DD-PBE0 gives one added water molecule (whole or as two hydroxyls) in amorphous Ga-Zn oxide (Ga:Zn = 1:5) (at a site beside a void where it rests at charge 0 as two hydroxyls, with O bonded to Zn at 2.02 Å, Zn at 2.03 Å, Zn at 2.22 Å, and O bonded to Zn at 1.99 Å, Zn at 2.03 Å, Zn at 2.08 Å, Fermi level at the conduction band minimum, against water vapour) (remark: a learned potential made the glass; not checked against measurements, and a related check on crystals missed; without dispersion; one site in one model; includes a lasting rearrangement of the glass) a defect formation energy, q = 0 of -1.42 eV.